Q: What does HSE06 on r2SCAN+rVV10 geometries give for a free-standing (110) slab of polar orthorhombic (Pca21) ZrO₂ with 8 cation layers (P ∥ c, 1 × (O → NH) per face, 37 Å² cell) (remark: not checked against measurements)?
A: The E_surf (mean of both faces, relative to the crystal and free NH3 and H2O at 0 K) is 2.01 J m⁻², the ΔE vs. bulk m-phase (P21/c) and free NH₃ and H₂O at 0 K is 645.6 meV per cation, the E_rel of the parent crystal (reference: bulk monoclinic P21/c) is 62.7 meV per cation and the reaction energy relative to the bare film per O replaced by NH, with NH₃ consumed and H₂O released (negative if favorable) is 1.115 eV.

Task: estimate the r2SCAN on r2SCAN+rVV10 geometries result for a free-standing (001) film of 6 cation layers cut from polar orthorhombic (Pca21) Hf0.5Zr0.5O2 (polar axis c, Hf and Zr in alternate planes, with 1 × (Cl⁻ added on the positive face and H⁺ added on the negative face) per 26 Å² cell) (remark: not checked against measurements).
Answer: E_surf (mean of both faces, relative to the crystal and free HCl at 0 K) 1.18 J m⁻², energy above the monoclinic bulk (space group P21/c), with HCl referenced to the free molecule at 0 K 381.0 meV per cation and E_rel of the parent crystal (reference: bulk monoclinic P21/c) 55.3 meV per cation

Q: What does r2SCAN+rVV10 give for a vacuum-separated HfO₂ (011) slab containing 8 cation layers and constructed from the monoclinic structure (space group P21/c) (HF coverage of 1 per 37 Å² on each side) (remark: not checked against measurements)?
A: The E_surf (mean of both faces, relative to the crystal and free HF at 0 K) is 0.66 J m⁻², the energy above the monoclinic bulk (space group P21/c), with HF referenced to the free molecule at 0 K is 192.4 meV per cation and the [E(slab + n HF) − E(bare slab) − n E(HF)]/n is -3.076 eV.